DFT-r2SCAN gives tetragonal SnHgCdGeAs₄ (I4̄, no. 82) a theoretical E_gap of 0.00 eV.
DFT-r2SCAN gives tetragonal Rb₂GeF₂Cl₄ (I4/mmm, no. 139) a formation energy from the elements of -2.06 eV/atom.
PET-MAD-S 1.6 (machine-learned potential) gives tetragonal PtPdB₂ (I4̄m2, no. 119) (external pressure of 4.5 GPa) a V/N of 13.3 Å³ per atom.
SevenNet-0 (machine-learned potential) gives hexagonal NiGdAs (P6₃/mmc, no. 194) a formation energy from the elements of -1.07 eV/atom.
PBEsol+U gives cubic HfZn₆O₈ (Fm3̄m, no. 225) a total (electronic + ionic) dielectric constant of 25.8.
DFT-r2SCAN predicts that tetragonal Cu₂RhMo (P4/mmm, no. 123) (constrained to the TiRhCu₂ lattice) has a DOS within ~0.2 eV of EF of 1.125 states/eV per atom, a mean magnitude of the group velocity on the Fermi surface of 3.057 10⁵ m/s, a polarization-averaged intraband plasma energy of 5.588 eV, an unscreened plasma energy in the basal plane of 6.135 eV, a Drude plasma frequency for light polarized along c of 4.291 eV and a ⟨ρλ⟩ (orientational average) of 6.413 10⁻¹⁶ Ω m².
DFT-PBEsol gives CaZrH6 (Fm-3m) (remark: without LO-TO splitting) a highest phonon wavenumber at q = 0 (without LO–TO splitting) of 1800 1/cm.
vdW-DF-cx predicts that SnPbGe4 (Imm2) (+2.25% shear strain between [010] and [100]) has a theoretical E_gap of 0.00 eV.
DFT-r2SCAN gives Cu2ZnSiS4 (Pc) (-1.2% biaxial strain in the (100) plane) a longest Cu–neighbour distance in the first coordination sphere of 2.322 angstrom and an ε⊥ (normal to the (100) plane) of 1.093 %.
optB88-vdW predicts that orthorhombic Ir₃Cu (Cmmm, no. 65) (-2.4% axial strain in the [100] direction) has a V/N of 14.0 Å³ per atom.
DFT-PBEsol predicts that monoclinic Fe₅Mo (C2/m, no. 12) (constrained to the MoCr₅ lattice) has a lowest zone-center optical phonon frequency (negative if imaginary) of 156.3 1/cm.
DFT-HSE06 predicts that tetragonal Al₃Mo₈B (P422, no. 89) has a formation energy from the elements of 0.01 eV/atom.
MS0 gives orthorhombic FeVNb (Imma, no. 74) ((010) plane strained biaxially by +1.2%) a theoretical E_gap of 0.00 eV.
DFT-PBEsol gives BaAuNiGa (R3m) a formation energy from the elements of -0.35 eV/atom.
DFT-r2SCAN gives tetragonal YSbV₂O₈ (I4̄m2, no. 119) a formation energy from the elements of -2.64 eV/atom.
DFT-HSE06 gives Ag2CaPbBr6 (R3) (remark: without LO-TO splitting) a highest phonon wavenumber at q = 0 (without LO–TO splitting) of 174 1/cm.
MS-PBEl predicts that tetragonal Al₃MgBa (I4̄m2, no. 119) has a V/N of 25.4 Å³ per atom.
DFT-r2SCAN predicts that Ta2Ga (I4/mmm) has a DOS within ~0.2 eV of EF of 0.766 states/eV per atom, a mean magnitude of the group velocity on the Fermi surface of 3.250 10⁵ m/s, a polarization-averaged intraband plasma energy of 3.927 eV, an unscreened plasma energy in the basal plane of 3.745 eV, a Drude plasma frequency for light polarized along c of 4.266 eV and a ⟨ρλ⟩ (orientational average) of 12.07 10⁻¹⁶ Ω m².
PET-OMAD-S (machine-learned potential) gives rhombohedral Cd₄Mg₃S₅Se₂ (R3m, no. 160) a C44 of 12.77 GPa, an isotropic Poisson ratio (VRH) of 0.377, a longitudinal acoustic velocity (polycrystalline average) of 4.304 km/s, a S-wave velocity of the polycrystalline material of 1.915 km/s and a Debye temperature from elastic constants of 220.7 K.
PET-OMat-S (machine-learned potential) predicts that orthorhombic Ga₂Al₂SbAs₃ (Pmm2, no. 25) has a lowest zone-center optical phonon frequency (negative if imaginary) of 55.60 1/cm.
SevenNet-0+D3(BJ) (machine-learned potential) gives orthorhombic Al₂BiLaO₆ (Imm2, no. 44) a V/N of 10.9 Å³ per atom.
rev-vdW-DF2 gives Ca2MgO3 (Immm) a V/N of 12.4 Å³ per atom.
DFT-PBEsol predicts that antifluorite magnesium germanide has a V/N of 21.4 Å³ per atom.
SevenNet-0 (machine-learned potential) gives tetragonal Rh₄ZrMg₂Ge (P4/mmm, no. 123) a G_VRH of 41.70 GPa, an isotropic Young's modulus in the Voigt–Reuss–Hill (VRH) scheme of 115.1 GPa, a C11 of 213.5 GPa, a C12 of 114.0 GPa, a C13 of 143.3 GPa and a C33 of 211.5 GPa.
HISS predicts that tetragonal MoTaSi₂As₂ (P4mm, no. 99) has a theoretical E_gap of 0.00 eV.
SCAN+rVV10 predicts that BaSnF6 (Cmme) has a V/N of 14.4 Å³ per atom.
DFT-r2SCAN predicts that hexagonal ScYCTe (P6₃mc, no. 186) (constrained to the YScCSe lattice) has an intrinsic resistivity at 300 K of 39.0 micro-ohm cm.
DFT-HSE06 predicts that orthorhombic AlZn₂Au₃ (Cmmm, no. 65) (external pressure of 10 GPa) (remark: without LO-TO splitting) has a highest phonon wavenumber at q = 0 (without LO–TO splitting) of 282 1/cm.
N12 gives orthorhombic Al₂CuZnPd₄ (Cmmm, no. 65) a DOS within ~0.2 eV of EF of 0.373 states/eV per atom.
DFT-PBEsol gives cubic zinc peroxide (Pa3̄, no. 205) ((001) plane strained biaxially by +2%) a theoretical smallest valence-to-conduction band gap at the same k-point of 2.276 eV.
DFT-PBEsol predicts that CsLuO2 (P63/mmc) has a lowest zone-center optical phonon frequency (negative if imaginary) of 34.81 1/cm, an average high-frequency dielectric constant of 4.363, a long-wavelength index of refraction (isotropic average) of 2.089 and a birefringence (ne − no) of -0.049.
MACE-MPA-0 (machine-learned potential) predicts that Pt3Sn4 (C2/m) has a G_VRH of 27.90 GPa, an isotropic Young's modulus in the Voigt–Reuss–Hill (VRH) scheme of 75.97 GPa, a maximum phonon frequency at Γ (simulation cell) of 180.2 1/cm, an isotropic Poisson ratio (VRH) of 0.362, a longitudinal acoustic velocity (polycrystalline average) of 3.307 km/s and a S-wave velocity of the polycrystalline material of 1.539 km/s.